First-principles data

tetragonal TaRuRhO$_6$ in P4$_2$nm, No. 102 / r²SCAN / modulus of rigidity: 98.7 GPa / Young's modulus: 263 GPa / Poisson coefficient: 0.33 / volumetric mass density: 8.08 g cm⁻³ / K: 258 GPa / universal elastic anisotropy index: 2.1
SrPdCuGa2 in P4/nmm / r²SCAN / modulus of rigidity: 26.2 GPa / Young's modulus: 69.8 GPa / Poisson coefficient: 0.33 / volumetric mass density: 6.89 g cm⁻³ / K: 67.3 GPa / universal elastic anisotropy index: 2.6
monoclinic Rh$_2$MnTe$_2$Se$_2$ in C2/m, No. 12 / r²SCAN / modulus of rigidity: 32.7 GPa / Young's modulus: 84.5 GPa / Poisson coefficient: 0.29 / volumetric mass density: 7.39 g cm⁻³ / K: 63.8 GPa / universal elastic anisotropy index: 0.97
hexagonal AlZn$_3$Sr$_2$ in P$\bar{6}$m2, No. 187 / r²SCAN / modulus of rigidity: 20.8 GPa / Young's modulus: 53.1 GPa / Poisson coefficient: 0.28 / volumetric mass density: 4.32 g cm⁻³ / K: 37.2 GPa / universal elastic anisotropy index: 0.80
tetragonal Zn$_2$PtIr in P4/mmm, No. 123 / r²SCAN / modulus of rigidity: 75.8 GPa / Young's modulus: 203 GPa / Poisson coefficient: 0.34 / volumetric mass density: 15.6 g cm⁻³ / K: 215 GPa / universal elastic anisotropy index: 1.4
tetragonal GaZn$_3$Ba$_2$Ge$_4$ in P$\bar{4}$m2, No. 115 / r²SCAN / modulus of rigidity: 37.5 GPa / Young's modulus: 92.9 GPa / Poisson coefficient: 0.24 / volumetric mass density: 6.31 g cm⁻³ / K: 59.7 GPa / universal elastic anisotropy index: 0.64
Cs2Cu3HfF12 in R-3m / r²SCAN / modulus of rigidity: 19.5 GPa / Young's modulus: 50.3 GPa / Poisson coefficient: 0.29 / volumetric mass density: 4.75 g cm⁻³ / K: 38.5 GPa / universal elastic anisotropy index: 0.46
hexagonal FeNbB in P$\bar{6}$2m, No. 189 / r²SCAN / modulus of rigidity: 169 GPa / Young's modulus: 411 GPa / Poisson coefficient: 0.21 / volumetric mass density: 7.94 g cm⁻³ / K: 238 GPa / universal elastic anisotropy index: 0.16
C15 Mn$_2$U / r²SCAN / modulus of rigidity: 66.1 GPa / Young's modulus: 150 GPa / Poisson coefficient: 0.13 / volumetric mass density: 11.8 g cm⁻³ / K: 68.1 GPa / universal elastic anisotropy index: 0.01; vs measured: density 12.57 g/cm³ (C15)
triclinic V$_3$FeMg$_2$O$_{11}$ in P$\bar{1}$, No. 2 / r²SCAN+U / modulus of rigidity: 45.3 GPa / Young's modulus: 121 GPa / Poisson coefficient: 0.34 / volumetric mass density: 3.49 g cm⁻³ / K: 124 GPa / universal elastic anisotropy index: 0.53
tetragonal InAuY$_2$ in P4/mmm, No. 123 / r²SCAN / modulus of rigidity: 33.3 GPa / Young's modulus: 87.0 GPa / Poisson coefficient: 0.30 / volumetric mass density: 8.17 g cm⁻³ / K: 74.3 GPa / universal elastic anisotropy index: 0.37
rhombohedral Zn$_3$RhCa$_2$ in R$\bar{3}$m, No. 166 / r²SCAN / modulus of rigidity: 33.1 GPa / Young's modulus: 86.4 GPa / Poisson coefficient: 0.30 / volumetric mass density: 5.65 g cm⁻³ / K: 73.4 GPa / universal elastic anisotropy index: 0.42